- ZrSi2 on Si(001), with segregated La: r²SCAN with HSE06 band edges (remark: this method failed its lab check) electron barrier 0.32 eV, hole barrier 0.79 eV
- D8m V5Si3(110) on cubic Mg2Sn(110): r²SCAN+rVV10 shortest distance across 2.73 Å, interface dipole 0.01 eV